First-principles data

- near-interface oxygen interstitial in SiO₂/4H-SiC(11-20), 3.5 Å into amorphous SiO₂ from interface 1, bonded to 1 O + 1 Si at charge +1 and to 2 Si at charge -2: TASK (remark: one site in one model; one charge is only metastable; the defect moves or rebonds away from this site; not converged with the cell's size; its depth differs with its charge; the same calculation in HSE06 missed its lab check) Fermi level above the 4H-SiC VBM at which charge states -1 and -2 have equal formation energy -0.04 eV
- near-interface carbon interstitial in Al₂O₃/4H-SiC(0001), 0.6 Å into the amorphous Al₂O₃ from interface 2, the C face, (000-1), of 4H-SiC against Al₂O₃, bonded to 1 C + 1 O at charge +2, bonded to 1 Al + 1 C + 1 O at charge -4: HSE (remark: one site in one model; a metastable level; this method missed its lab check) Fermi level above the 4H-SiC VBM at which charge states +2 and +1 have equal formation energy 0.78 eV, +2/+1 transition level below the CBM of 4H-SiC 2.35 eV, +2/+1 CTL referenced to the VBM of amorphous Al₂O₃ 3.17 eV, E_CBM(a-Al₂O₃) − ε(+2/+1) 2.27 eV